{"compound": "CuOs2Rh5", "space_group": "I4/mmm, tetragonal", "system": "on the lattice of Fe2Rh5Cu", "method": "DFT-r2SCAN", "mean density of states in a window of roughly ±0.4 eV centred on EF [states/eV per atom]": 1.159}
{"compound": "CsBrF2", "space_group": "P63/mmc", "system": "on the lattice of CsIF2", "method": "DFT-r2SCAN", "calculated Eg [eV]": 3.56}
{"compound": "GeO6PbSe", "space_group": "P312, trigonal", "method": "DFT-HSE06", "calculated direct gap Eg,dir [eV]": 3.770, "directionally averaged hole effective mass (harmonic mean) [m_e]": 0.564}
{"compound": "Ge2Ni2Np", "space_group": "P4/mmm, tetragonal", "system": "+1.5% uniaxial strain along [001]", "method": "DFT-HSE06", "spin polarization P close to the Fermi level [%]": -12.17, "largest atomic spin magnetic moment [Bohr magnetons]": 3.247}
{"compound": "InAl4As4Sb", "space_group": "I-4m2", "system": "+2.4% biaxial strain in the (001) plane, other dimensions held", "method": "DFT-HSE06", "calculated direct gap Eg,dir [eV]": 1.472, "strain energy [meV atom⁻¹]": 13.01, "average in-plane stress (σxx + σyy)/2 (tensile > 0) [GPa]": 3.342}
{"compound": "W2NiPt", "space_group": "Pmm2", "system": "at 2 GPa", "method": "DFT-HSE06", "calculated Eg [eV]": 0.00}
{"compound": "TiReFe4", "space_group": "F-43m", "method": "PET-OMat-S (machine-learned potential)", "enthalpy of formation [eV atom⁻¹]": -0.13}
{"compound": "delafossite CuInO2", "space_group": "R-3m, rhombohedral", "system": "+3.38% shear strain between [0001] and [11-20]", "method": "B3PW91", "calculated direct gap Eg,dir [eV]": 2.904}
{"compound": "La5As4Bi", "space_group": "R-3m", "method": "DFT-HSE06", "calculated Eg [eV]": 0.00}
{"compound": "C12H4I4O2S4", "space_group": "P-1", "system": "at 8 GPa", "method": "optPBE-vdW", "remark": "without LO-TO splitting", "maximum zone-center phonon frequency (no LO-TO splitting) [1/cm]": 3195}
{"compound": "ordered Cs1.5Li0.5PdH2", "space_group": "Amm2, orthorhombic", "method": "vdW-DF3-opt1", "calculated Eg [eV]": 0.36}
{"compound": "Ge6SSe6Sn", "space_group": "R3m, rhombohedral", "method": "DFT-HSE06", "calculated Eg [eV]": 0.40}
{"compound": "K2NiF4-type O4SnSr2", "space_group": "I4/mmm, tetragonal", "method": "vdW-DF-cx", "average electron effective mass [m_e]": 0.35}
{"compound": "Fe4Hf3Ta", "space_group": "P4/mmm, tetragonal", "method": "WC", "total magnetic moment per atom [μB/atom]": 0.13}
{"compound": "Sr3PbO4", "space_group": "Pm-3m", "system": "on the lattice of Sr3CaO4", "method": "DFT-PBEsol", "modulus of rigidity (Hill average) [GPa]": 59.69, "Hill-averaged Young's modulus [GPa]": 153.6, "C11 [GPa]": 236.8, "C12 [GPa]": 61.46, "C44 [GPa]": 45.95}
{"compound": "AgCr2O8Sc", "space_group": "I-4m2, tetragonal", "method": "MACE-MPA-0 (machine-learned potential)", "remark": "without LO-TO splitting", "maximum zone-center phonon frequency (no LO-TO splitting) [1/cm]": 848}